First-principles data

Task: estimate the DFT-r2SCAN result for tetragonal Nb-Rh compound NbRh (P4/mmm, tetragonal) ((100) plane strained biaxially by +0.8%).
Answer: lowest optical phonon at the zone centre (negative if imaginary) 149.0 cm⁻¹

Task: estimate the DFT (LDA) result for cubic zirconium nitride Zr₄N (Pm3̄m, cubic) (remark: doubtful: it includes the strain energy of another functional's geometry).
Answer: formation energy -1.0 eV/atom

Task: estimate the DFT (LDA) result for trigonal cesium rubidium bromide CsRb₂Br₃ (P3̄m1, trigonal) (at the lattice parameters of CsRb₂Cl₃).
Answer: lowest optical phonon at the zone centre (negative if imaginary) 64.04 cm⁻¹

Q: What does DFT-HSE06 give for tetragonal lithium rhodium nickel carbide LiRh₂NiC (P4/mmm, tetragonal)?
A: The volume is 12 Å³/atom.

Q: What does MS1 give for MnBeZn2O4 (I-42m) (-1.6% uniaxial strain along [110])?
A: The largest spin moment on one atom is 4.442 μB.

Q: What does PET-OMAD-S (machine-learned potential) give for tetragonal InAl₄Sb₃As₂ (I4̄m2, tetragonal) (remark: without LO-TO splitting)?
A: The highest zone-center phonon is 341 cm-1.

Q: What does DFT-PBEsol give for hexagonal LiIBr₂ (P6₃/mmc, hexagonal) (+2% [11̄00] uniaxial strain) (remark: doubtful)?
A: The mean electronic relative permittivity is 5.051 and the long-wavelength refractive index (mean over directions) is 2.248.

Task: estimate the r²SCAN+rVV10 result for rhombohedral strontium lanthanum titanium oxide SrLa₂TiO₆ (R3̄, rhombohedral) (remark: doubtful).
Answer: electron effective mass 1.95 m_e

Q: What does DFT-r2SCAN give for rhombohedral In₃Ga₅P₂As₆ (R3m, rhombohedral) (3 GPa)?
A: The lattice constant a is 4.026 Å, the lattice constant c is 79.48 Å, the density is 5.377 g/cm³, the mean distance to the nearest neighbour is 2.440 Å, the shortest distance from P to its first shell of neighbours is 2.342 Å and the longest distance from P to its first shell of neighbours is 2.521 Å.

Q: What does DFT-HSE06 give for trigonal barium titanium vanadium oxide BaTiV₂O₈ (P3̄m1, trigonal) (at the lattice parameters of BaHfV₂O₈)?
A: The calculated smallest direct gap is 3.732 eV.

Task: estimate the MACE-MPA-0+D3(BJ) (machine-learned potential) result for LuHOSe (P21/m).
Answer: lowest optical phonon at the zone centre (negative if imaginary) 65.51 cm⁻¹

Q: What does DFT-PBEsol give for tetragonal Sc-Ir-Pd compound Sc₄IrPd₃ (P4/mmm, tetragonal) (remark: doubtful)?
A: The resistivity from phonons at 300 K (in the basal plane) is 14.10 μΩ cm.

Task: estimate the DFT-r2SCAN result for rhombohedral titanium nitride TiN (R3m, rhombohedral).
Answer: density of states within about 0.2 eV of the Fermi level 0.186 states/eV per atom, mean Fermi velocity 2.740 10⁵ m/s, Drude plasma energy (mean over directions) 1.760 eV, Drude plasma energy (in the basal plane) 1.856 eV, Drude plasma energy (along c) 1.549 eV and resistivity times mean free path, ρλ (mean over directions) 42.83 10⁻¹⁶ Ω m²
Measurements on TiN (Fm-3m) find a plasma energy of 7 eV.

Q: What does r²SCAN+rVV10 give for C38-type MnAlGe (10 GPa)?
A: The magnetic moment is 0.7 μB/atom.
Experiment gives MnAlGe (Cu2Sb type, P4/nmm) at ambient pressure a saturation moment per atom of 0.567 μB.

Q: What does PET-OMat-S (machine-learned potential) give for tetragonal magnesium silver tin sulfide MgAg₂SnS₄ (P4̄2m, tetragonal) (remark: without LO-TO splitting)?
A: The highest zone-center phonon is 324 cm-1.

Q: What does HSEsol+SOC give for orthorhombic niobium molybdenum vanadium silicide NbMo₂VSi₄ (Pmm2, orthorhombic)?
A: The density of states within about 0.2 eV of the Fermi level is 0.400 states/eV per atom.